Calculated properties

Sc2GaAlO6 (space group R3) was studied in PBE+rVV10L (remark: doubtful: it includes the strain energy of another functional's geometry), where its formation energy equals -3.01 eV/atom.
Ge2BiSbTe5 (space group Cm) was studied in LAK (remark: doubtful: it includes the strain energy of another functional's geometry), where its formation energy equals 0.07 eV/atom.
Within GGA-PBEsol, orthorhombic cobalt nickel boride (CoNiB₂) (space group Amm2) is found to have a formation energy of -0.38 eV/atom.
tetragonal calcium lead tin antimonide (Ca₂Pb₃SnSb₂) (space group P-4m2) was studied in r²SCAN (remark: doubtful: it includes the strain energy of another functional's geometry), where its formation energy equals -0.40 eV/atom.
Within r²SCAN, tetragonal HfZrSiGeO₈ (space group I-4m2) (remark: doubtful: it includes the strain energy of another functional's geometry) is found to have a formation energy of -3.15 eV/atom.
A 2D slab of rhombohedral GeSb₂SeTe₃ (space group R3m) (layer number N = 1) was studied in SevenNet-0 (machine-learned potential) (remark: doubtful: it includes the strain energy of another functional's geometry), where its formation energy equals -0.18 eV/atom.
Within GGA-PBE, YNiO3 (space group Pnma) is found to have a formation energy of -2.19 eV/atom.
Within GGA-PBE, tetragonal CsPbICl₂ (space group P4/mmm) is found to have a formation energy of -1.42 eV/atom.
CoCu3 (space group Pm-3m) was studied in GGA-PBE, where its formation energy equals 0.19 eV/atom.
Within GGA-PBEsol, TiTaGe2Si2 (space group F222) is found to have a formation energy of -0.50 eV/atom.
Within PBEsol+D3, a 2D slab of triclinic Cd₃Br₄Cl₂ (space group P-1) (layer number N = 1) (remark: doubtful: it includes the strain energy of another functional's geometry) is found to have a formation energy of -1.06 eV/atom.
cubic ordered Zn₀.₂₅Cd₀.₇₅O (space group P-43m) was studied in r²SCAN (remark: doubtful: it includes the strain energy of another functional's geometry), where its formation energy equals -1.24 eV/atom.